1. MgCd4S2Se3 in R3m, -4.5% uniaxial strain along [0001], other dimensions held: PBEsol calculated band gap 0.9 eV
2. tetragonal CsLi₂TeCl in I4mm: r2SCAN0 calculated band gap 4.4 eV
3. monoclinic AcAg₂BSe₂S₂ in C2: HSE06 calculated band gap 1.3 eV
4. hexagonal HfPt₂Ga in P6₃/mmc, +0.75% (112̄0) biaxial strain: HSE06 calculated band gap 0.0 eV
5. InGa2As2P in Cm: PBEsol calculated band gap 0.0 eV
6. tetragonal TaIn₃ in I4/mmm: SCAN calculated band gap 0.0 eV
7. triclinic CdInAlSe₃Te in P1: GW (G0W0 from r2SCAN) calculated band gap 2.4 eV
8. Mg4SnGe in P4/mmm: HSE06 calculated band gap 0.3 eV